DFT results

Q: What does Meep, on r²SCAN with the gap of HSE06 give for AgCdGaP2S2Si (space group #113)?
A: The metalens zone efficiency at 633 nm is 79 %.

Task: estimate the Meep, on r²SCAN with the gap of HSE06 result for ZnBeTe2 (space group I-42d).
Answer: metalens zone efficiency at 633 nm 79 %

Q: What does Meep, on r²SCAN with the gap of HSE06 give for Al4C4Mg3S (space group #194)?
A: The metalens zone efficiency at 633 nm is 69 %.

Q: What does Meep, on r²SCAN with the gap of HSE06 give for As4Cd3Ga2S4Si2 (space group #81)?
A: The metalens zone efficiency at 633 nm is 79 %.

Q: What does Meep, on r²SCAN+rVV10 with the gap of HSE06 give for perovskite mercury titanate (space group #167)?
A: The metalens zone efficiency at 633 nm is 68 %.

Task: estimate the Meep, on r²SCAN with the gap of HSE06 result for Bi11La13O24Se12 (space group #38).
Answer: metalens zone efficiency at 633 nm 72 %

Task: estimate the Meep, on r²SCAN with the gap of HSE06 result for baddeleyite titanium dioxide.
Answer: metalens zone efficiency at 633 nm 61 %

Q: What does Meep, on r²SCAN with the gap of HSE06 give for As2Cd3Ga2P2S4Si2 (space group #3)?
A: The metalens zone efficiency at 633 nm is 80 %.

Q: What does Meep, on r²SCAN with the gap of HSE06 give for BiO6SnTiTl (space group #160)?
A: The metalens zone efficiency at 633 nm is 52 %.

Q: What does Meep, on r²SCAN with the gap of G0W0 from r²SCAN give for O8W3Zn2 (space group #186) (gap: G0W0, wavelength: 633, pitch: 285, height: 316)?
A: The metalens zone efficiency at 633 nm is 60 %.